| Formula | Space group | Case | Functional | Remark | Result |
|---|---|---|---|---|---|
| Mg₃O₁₁Ta₆ | P3̄m1, No. 164 | free holes | r2SCAN + spin-orbit coupling | The undoped crystal's own electrons and holes change the coefficient by 10 μV/K or more up to 10¹⁹ per cm³ at 600 K and up to 10²⁰ at 900 K, and the second set's often at heavier doping and lower temperature too. Those values, of which some even have their sign reversed, hang on the gap, and on giving electrons and holes the same relaxation time. r2SCAN usually makes a gap too narrow. HSE06 gives these bands a gap of 1.17 eV | Seebeck coefficient S at T = 900 K and doping concentration 1e+18 cm⁻³ -71 μV K⁻¹; Seebeck coefficient S at T = 900 K and doping concentration 1e+19 cm⁻³ 13 μV K⁻¹; Seebeck coefficient S at T = 900 K and doping concentration 1e+20 cm⁻³ 276 μV K⁻¹; Seebeck coefficient S at T = 900 K and doping concentration 1e+21 cm⁻³ 149 μV K⁻¹ |
| Fe₂OS₂Sr | Pmmn, No. 59 | - | r2SCAN meta-GGA | - | rms displacement u_rms of Sr along [100] at T = 298 K 0.085 Å; rms vibrational amplitude of Sr in the b direction at 298 K 0.109 Å; √⟨u_c²⟩ of Sr at 298 K 0.104 Å; rms displacement u_rms of Fe along [100] at T = 298 K 0.090 Å; rms vibrational amplitude of Fe in the b direction at 298 K 0.102 Å; √⟨u_c²⟩ of Fe at 298 K 0.101 Å |